{"formula": "(111)-oriented La4Ge3Sb surface", "sg": "Cmmm", "xc": "DFT (r2SCAN)", "workfunction [eV]": 2.75}
{"formula": "TiAl2", "sg": "P6_3/mmc", "xc": "DFT (r2SCAN)", "ρ_calc [g/cc]": 3.57, "E_hull (compound itself excluded from the hull) [meV per atom]": 78, "cohesive energy [eV per atom]": 4.35, "density of states at the Fermi level [per eV per atom]": 0.27, "observed": "TiAl2 (I41/amd): density = 3.512 g/cm³ (X-ray density)"}